r2SCAN predicts that an O atom (neighbours Ga at 1.82 Å (which has 3 O), Ga at 1.85 Å (4 O), Zn at 1.97 Å (4 O); 2.85 Å from the defect) at an O vacancy (charge +1; the missing O was bonded to 1 In, 1 Ga and 1 Zn; nearest metals Ga at 1.7 Å, Zn at 2.1 Å, In at 2.4 Å, Zn at 3.0 Å and Ga at 3.5 Å) in amorphous InGaZnO4 (remark: a learned potential made the glass; this form is never the stable one in HSE06) has a spin-up minus spin-down s-electron count in the atomic PAW sphere of 0.004 electrons and a p-electron spin moment of the atom within its PAW sphere of 0.047 electrons.
binary-encounter-Bethe (BEB) theory on Hartree-Fock orbitals with an ωB97M-V threshold predicts that gaseous TiF2(NMe2)2 (name: bis(dimethylamido)difluorotitanium) (remark: not checked against measurements; Hartree-Fock's electronic state may differ from DFT's) has a maximum total ionisation cross section by electron impact of 19.3 Å² and an energy of the electron-impact ionisation cross-section maximum of 87 eV.
r2SCAN+rVV10 on rescaled rev-vdW-DF2 geometries predicts that platinum incorporated at one Si lattice site 2.7 Å beneath the IrSi(011) surface (Si-terminated) (shortest axis b, longest axis c) (remark: the same calculation in rev-vdW-DF2 missed its lab check on pure metals) has a substitutional formation energy E_form (Pt supplied by solid platinum, Si removed to solid silicon) of 3.29 eV.
HSE06 predicts that interstitial F next to interstitial H in monoclinic HfO2 in P21/c (charge +1, spin 1/2, about C1 symmetry, nucleus: Hf with 7 O at 2.04 to 2.24 Å, 4.25 Å from the atom with the most spin) (remark: the isotropic part lacks core polarization) has a ¹⁷⁷Hf HFC principal value A_ii (lowest in magnitude) of 8.23 MHz, a ¹⁷⁷Hf HFC principal value A_ii (second largest in magnitude) of 8.32 MHz and a ¹⁷⁷Hf A-tensor eigenvalue of largest magnitude of 16.1 MHz.